a dielectric-dependent hybrid + SOC predicts that the KTaO<sub>3</sub>/KNb<sub>0.25</sub>Ta<sub>0.75</sub>O<sub>3</sub> heterojunction on SrHfO<sub>3</sub>(001) has a valence band step from KNb0.25Ta0.75O3 to KTaO3 of -0.056 eV, a theoretical bandgap of KTaO<sub>3</sub> of 3.568 eV and a theoretical bandgap of KNb0.25Ta0.75O3 of 3.248 eV. r²SCAN+rVV10 gives 1L-MoSSe/1L-W<sub>0.5</sub>Mo<sub>0.5</sub>S<sub>2</sub> an interface binding energy of 17.75 meV/Å^2, an interlayer separation of 3.488 angstrom and an interface dipole Δ of -0.041 eV. r2SCAN meta-GGA gives the interface between TiAl<sub>3</sub> and Ga<sub>2</sub>AsSb(110) an interfacial energy of 1.11 J/m². r2SCAN meta-GGA gives crystalline AlTa on a ZrO<sub>2</sub> substrate, with 2 interfacial O atoms per nm² (remark: a learned potential made the glass) a work function Φ of the detached electrode of 4.503 eV and a work of adhesion W<sub>ad</sub> for rigid separation of 3.334 J/m². r²SCAN with HSE06 band edges gives the interface between Hf<sub>5</sub>Si<sub>3</sub> and Si(110), with Ti segregation (remark: this method failed its lab check) a Schottky barrier height for electrons of 0.43 eV and a Schottky barrier height for holes of 0.68 eV. r²SCAN with hybrid band edges gives the Al<sub>0.9</sub>Si<sub>0.1</sub>O<sub>0.94</sub>N<sub>0.4</sub>/GaN insulator-semiconductor interface (remark: a learned potential made the glass; this method failed a lab check: barrier for electrons) an electron tunneling barrier of 2.246 eV. r²SCAN+rVV10 with HSE06 band edges predicts that a BeTe(110)/InGaP<sub>2</sub>(100) [zincblende (110)] heterostructure, lattice match 2 (remark: not checked against measurements) has a valence band step from InGaP<sub>2</sub> to BeTe of 0.09 eV and a conduction band step from InGaP<sub>2</sub> to BeTe of 0.69 eV. r²SCAN+rVV10 predicts that Rh(111)/ZnTiO<sub>3</sub>(0001) has an interface spacing of 1.96 angstrom. r2SCAN meta-GGA predicts that the interface between Be<sub>4</sub>B and Ge(110) has an interfacial energy of 1.37 J/m². r²SCAN+rVV10 gives the PtSe<sub>2</sub>(0001)/La<sub>2</sub>O<sub>2</sub>S(01-11) interface (remark: this method failed a lab check: work of separation) a work of separation (WoS) of 0.41 J/m². r2SCAN meta-GGA gives the Hf<sub>0.6</sub>Sr<sub>0.4</sub>O<sub>1.6</sub>/4H-SiC insulator-semiconductor interface (remark: a learned potential made the glass) a density of the dielectric of 6.787 g/cm3 and a high-frequency dielectric constant of the insulator of 3.455. r²SCAN+rVV10 with HSE06 band edges predicts that BiOBr on SnS2 (remark: this method failed a lab check: barrier for holes) has a valence band step from BiOBr to SnS<sub>2</sub> of 0.569 eV.